* Sc2SnSe (Pmmn, no. 59): r²SCAN unscreened plasma energy of free electrons 2.63 eV, least unscreened plasma energy over polarisations 1.86 eV, lowest plasmon 15.97 eV, sunlight absorbed by an opaque piece 51 %, daylight through a 10 nm film 31 %, width of hyperbolic range 0.00 eV
* B1 PrAs: r²SCAN+rVV10 unscreened plasma energy of free electrons 1.88 eV, lowest plasmon 10.48 eV, sunlight absorbed by an opaque piece 63 %, daylight through a 10 nm film 43 %, mean interband ε2 from 800 to 2500 nm 11
* SrPt2SnGe (P4/nmm): r²SCAN unscreened plasma energy of free electrons 4.80 eV, least unscreened plasma energy over polarisations 3.30 eV, lowest plasmon 13.42 eV, plasmonic quality −ε1/ε2 at 633 nm 0.55, sunlight absorbed by an opaque piece 37 %, daylight through a 10 nm film 33 %
* ScRuSi2 (Pnma, no. 62): r²SCAN unscreened plasma energy of free electrons 2.68 eV, least unscreened plasma energy over polarisations 1.96 eV, lowest plasmon 19.42 eV, sunlight absorbed by an opaque piece 51 %, daylight through a 10 nm film 22 %, width of hyperbolic range 0.00 eV
* BaPtZn2P (I4mm, no. 107): r²SCAN unscreened plasma energy of free electrons 4.71 eV, least unscreened plasma energy over polarisations 4.53 eV, lowest plasmon 11.67 eV, sunlight absorbed by an opaque piece 52 %, daylight through a 10 nm film 34 %, width of hyperbolic range 0.00 eV
* ScHfTa2C4 (P2/m, no. 10): r²SCAN unscreened plasma energy of free electrons 5.43 eV, lowest plasmon 22.03 eV, sunlight absorbed by an opaque piece 52 %, daylight through a 10 nm film 34 %, width of hyperbolic range 0.00 eV, mean interband ε2 from 800 to 2500 nm 7.3
* Y4SnN3 (P6_3/mmc, no. 194): r²SCAN unscreened plasma energy of free electrons 3.33 eV, least unscreened plasma energy over polarisations 1.50 eV, lowest plasmon 12.90 eV, plasmonic quality −ε1/ε2 at 633 nm 0.25, sunlight absorbed by an opaque piece 51 %, daylight through a 10 nm film 53 %
* Y2Zn15Al2 (R-3m): r²SCAN unscreened plasma energy of free electrons 4.31 eV, least unscreened plasma energy over polarisations 4.05 eV, lowest plasmon 13.04 eV, sunlight absorbed by an opaque piece 35 %, daylight through a 10 nm film 10 %, width of hyperbolic range 0.00 eV
* Cu2AgZn2Ga2 (C2/m, no. 12): r²SCAN unscreened plasma energy of free electrons 7.85 eV, least unscreened plasma energy over polarisations 5.88 eV, lowest plasmon 12.18 eV, plasmonic quality −ε1/ε2 at 633 nm 1.1, sunlight absorbed by an opaque piece 21 %, daylight through a 10 nm film 21 %
* Pt2As (C2/m, no. 12): r²SCAN unscreened plasma energy of free electrons 5.41 eV, least unscreened plasma energy over polarisations 3.64 eV, lowest plasmon 15.69 eV, plasmonic quality −ε1/ε2 at 633 nm 0.15, sunlight absorbed by an opaque piece 37 %, daylight through a 10 nm film 21 %
* BaCuP2 (Cmcm): r²SCAN unscreened plasma energy of free electrons 4.84 eV, least unscreened plasma energy over polarisations 0.94 eV, lowest plasmon 13.10 eV, sunlight absorbed by an opaque piece 48 %, daylight through a 10 nm film 51 %, width of hyperbolic range 1.27 eV
* La2Sc2Sn2O (I4/mmm, no. 139): r²SCAN unscreened plasma energy of free electrons 1.93 eV, least unscreened plasma energy over polarisations 1.46 eV, lowest plasmon 13.27 eV, sunlight absorbed by an opaque piece 56 %, daylight through a 10 nm film 35 %, width of hyperbolic range 0.00 eV
* CoNi6Cu2 (P-6m2, no. 187): r²SCAN unscreened plasma energy of free electrons 6.38 eV, least unscreened plasma energy over polarisations 5.06 eV, plasmonic quality −ε1/ε2 at 633 nm 0.61, sunlight absorbed by an opaque piece 28 %, daylight through a 10 nm film 20 %, width of hyperbolic range 0.00 eV
* NbMnSi (P-62m, no. 189): r²SCAN unscreened plasma energy of free electrons 1.84 eV, lowest plasmon 20.40 eV, sunlight absorbed by an opaque piece 45 %, daylight through a 10 nm film 23 %, mean interband ε2 from 800 to 2500 nm 39
* PdTeI (P4_2/mmc, no. 131): r²SCAN+rVV10 unscreened plasma energy of free electrons 4.01 eV, least unscreened plasma energy over polarisations 1.26 eV, lowest plasmon 3.64 eV, width of clear window above plasmon 0.00 eV, sunlight absorbed by an opaque piece 46 %, daylight through a 10 nm film 31 %
* Pt4Au5 (I4/mmm, no. 139): r²SCAN unscreened plasma energy of free electrons 6.15 eV, least unscreened plasma energy over polarisations 5.87 eV, plasmonic quality −ε1/ε2 at 633 nm 0.55, sunlight absorbed by an opaque piece 31 %, daylight through a 10 nm film 24 %, width of hyperbolic range 0.00 eV